We ran r2SCAN on Sc5TeSe5 in C2/m and found that its resistivity times mean free path along worst axis is 27.1 ×10⁻¹⁶ Ω m².
We ran r2SCAN on NiPdZnGa in P4mm and found that its reflectance (450 nm) is 39 %, its reflectance (550 nm) is 47 %, its reflectance (633 nm) is 55 % and its reflectance (650 nm) is 56 %.
We ran r2SCAN+rVV10 on C10H10O3 in P-1 and found that its energy above hull is 195 meV/atom, its cohesive energy is 5.02 eV/atom and its density is 1.46 g/cm³.
We ran r2SCAN+rVV10 on Tl2PuTe2O8 in P-1 and found that its net magnetic moment is 0.00 μB/atom.
We ran r2SCAN on CsCl-type ScSb and found that its absorption of a small sphere in water (400 to 700 nm) is 14 μm²/μm³ and its absorption of a small sphere in water (700 to 1350 nm) is 8.5 μm²/μm³.
We ran r2SCAN+rVV10 on ordered CoTe1.5Se0.5 in C2/m and found that its resistivity times mean free path along worst axis is 35.9 ×10⁻¹⁶ Ω m².
When FeAl2S4 in I-4 is calculated with r2SCAN shifted to the HSE06 gap, the refractive index at long wavelengths is 2.06, the electronic permittivity is 4.25, the refractive index at 589 nm is 2.11, the birefringence at long wavelengths is 0.008, the birefringence at 589 nm is 0.011 and the Abbe number is 27.
We ran r2SCAN+rVV10 on C30H22N2S6 in P-1 and found that its electrons per atom (filled shells, C 2p) is 2.7, its band centre from the valence band top (filled shells, C 2p) is -5.59 eV, its electrons per atom (filled shells, H 1s) is 0.7, its band centre from the valence band top (filled shells, H 1s) is -6.07 eV, its electrons per atom (filled shells, N 2p) is 2.9 and its band centre from the valence band top (filled shells, N 2p) is -6.96 eV.
We ran r2SCAN on TiPd3Zn in C2/c and found that its elastic constant (C46) is -21.2 GPa.
When HfVSi2O7 in C2 is calculated with r2SCAN+U, the mean Bader basin volume (Hf) is 10.4 Å³, the mean Bader basin volume (V) is 11.3 Å³, the mean Bader basin volume (Si) is 2.7 Å³ and the mean Bader basin volume (O) is 14.5 Å³.
When Co2Ni4Cu in R-3m is calculated with r2SCAN, the interband ε2 (3 eV) is 13 and the interband ε2 (5 eV) is 4.1.
When MgNi2O4 in Cmcm is calculated with r2SCAN+U, the net magnetic moment is 0.29 μB/atom.